Calculated properties

Mo (molybdenum) [Im3̄m, no. 229], interstitial-interstitial B–N complex, 108-site supercell, pair separation 2.45 Å, 1 common host neighbor, B coordinated by 6 Mo and N by 4 Mo by DFT-r2SCAN => change in the relaxation volume on pairing -0.3 Å³, largest displacement of a host atom 0.55 Å, Bader charge of B -0.91 e, shortest B-Mo distance 1.97 Å, Bader charge of N -1.45 e, shortest N-Mo distance 1.92 Å